PbSiS₄ (space group I4̄); PBE+D3(BJ); mean electron mass 0.60 electron masses